HSE06-D3(BJ)//r2SCAN+rVV10 with a ωB97M-V cluster correction run on otherwise H-covered Ge(001) with a (2×1) reconstruction, reaction SiCl4(g) → SiCl3* + Cl* (dissociative adsorption) at the two atoms of one dimer (bare Ge and bare Ge), surface cell area 2.56 nm² (remark: not checked against measurements) finished: adsorption energy of the reactant before it reacts (negative values mean binding) = -0.59 eV, ΔE_rxn from the separated reactants to the product = -1.94 eV
r2SCAN meta-GGA run on amorphous InGaZnO4 of low density (5.24 g/cm³), O atom (bonded to 2 In, 1 Ga and 1 Zn; 2.79 Å from the defect) at interstitial H (charge -1; as H on metal; nearest metals In at 1.8 Å, Zn at 2.0 Å, Zn at 2.4 Å, Zn at 2.5 Å and In at 3.2 Å) (remark: not checked against measurements; a learned potential made the glass; usually not the lowest form at this charge; without the cell's charged background, about 0.2 eV higher per unit of positive charge; with the core hole its sign may differ) finished: O 1s binding energy shift in the initial-state approximation, relative to the O mean in the pristine film = -0.33 eV, initial-state O 1s core-level shift (CLS) from the same atom's binding energy in the pristine structure = -0.34 eV